Calculated properties

Y2RhPd (Fm-3m), (110) surface, 7.3 Å film | mBEEF | E_vac − EF 3.54 eV
ZrKTe2, film, in (11-20) orientation,, about 8 Å thick (on the ordered crystal's own axes), with Cs for the outermost K | vdW-DF-C09 | E_vac − EF 2.77 eV
TaZr3Se7Te (No. 8), 2D sheet, 1 layer | DFT (LDA) (remark: doubtful) | E_vac − EF 5.21 eV
Sc2Pt5Zn (Pbam), (100) surface, 8.3 Å film | DFT-PBEsol | E_vac − EF 4.06 eV
(11-20) Al3Pd4Ti surface (No. 166), 6.5 Å film | HSE12 | E_vac − EF 4.65 eV
(100) AuScBa surface (No. 129), 9.6 Å film | rev-vdW-DF2 | E_vac − EF 2.67 eV
MgLaRhGe2 (I-4m2), (100) surface, 10.4 Å film | HSEsol | E_vac − EF 3.66 eV
Zr8NO2 (P-3m1), (10-10) surface, 5.8 Å film | DFT-HSE06 | E_vac − EF 3.12 eV